Calculations on double perovskite Ba2YSbO6 (Fm-3m) with SevenNet-l3i5+D3(BJ) (machine-learned potential) yield a volume of 15.2 Å³ per atom.
With DFT-HSE06, we obtain for ScRuGa5 intermetallic (P4/mmm, tetragonal) a calculated band gap of 0.00 eV.